crystal; symmetry; functional; energy relative to the composition-weighted average of La3AlO6 and Y3AlO6 in their Cmc21 forms [meV per atom]
LaY2AlO6; Cmc2_1; DFT (PBEsol); 7.618
LaY5Al2O12; Cm; DFT (PBEsol); 9.717